Calculations on Ru segregant at the Σ11 (113)[1-10] STGB in fcc Cu (solute swapped for a Cu atom 1.2 Å from the plane of the boundary, one per 0.85 nm² of boundary area) with r2SCAN meta-GGA (remark: this method missed its lab check) yield an E_seg relative to a substitutional site in bulk Cu (negative if bound) of 0.13 eV.